Calculated properties

According to BEEF-vdW, CuRh$_{4}$Mo [I422, tetragonal] has an electronic density of states near the Fermi level (within about 0.2 eV) of 1.223 states/eV per atom.